First-principles data

compound, method, remark, "atomic adsorption energy at the ascending step edge, relative to the free atom (negative if bound) [eV]"
a single Cu adatom at a B step (with a triangular microfacet) of Pt(111), RPBE, the same calculation in r2SCAN+rVV10 missed its lab check on metal adatoms; the program warned about an electronic state, -3.111
"single Rh adatom at an W-substituted B-type step of Rh(111), with every second edge atom replaced by W", RPBE, the same calculation in r2SCAN+rVV10 missed its lab check on metal adatoms; the added element's arrangement is assumed, -4.950
isolated Ir adatom at an Al-alloyed A-type step edge on Ir(111) (Al in alternate edge sites), RPBE, "the same calculation in r2SCAN+rVV10 missed its lab check on metal adatoms; the adatom is metastable, as it's lower once it enters or rearranges the surface; the added element's arrangement is assumed", -6.224
"a single Cu adatom at an A step (with a square microfacet), with Ge in every second site of its edge, of Cu(111)", GGA-PBEsol, the same calculation in r2SCAN+rVV10 missed its lab check on metal adatoms; the added element's arrangement is assumed, -3.743
Mo adatom at a close-packed step on Mo(110) with Cu at alternate step-edge sites, RPBE, "the same calculation in r2SCAN+rVV10 missed its lab check on metal adatoms; the adatom is metastable, as it's lower once it enters or rearranges the surface; the added element's arrangement is assumed", -5.177
single Ru adatom at a close-packed step of fcc Co(100), r2SCAN+rVV10, "this method missed its lab check on metal adatoms; the adatom is metastable, as it's lower once it enters or rearranges the surface", -5.739
single W atom adsorbed at a close-packed step of Ag(100), GGA-PBEsol, "the same calculation in r2SCAN+rVV10 missed its lab check on metal adatoms; the adatom is metastable, as it's lower once it enters or rearranges the surface", -3.784
Ru adatom on Ru(0001) at a B step with a triangular microfacet and Sn at every third edge site, r2SCAN+rVV10, this method missed its lab check on metal adatoms; the program warned about an electronic state; functionals disagree on its spin; the slab's magnetism may be an artefact; the added element's arrangement is assumed, -5.791